formula	space group	theory	remark	maximum zone-center phonon frequency (no LO-TO splitting) [cm^-1]
orthorhombic CuIrLaCa	Amm2	PBEsol	without LO-TO splitting	189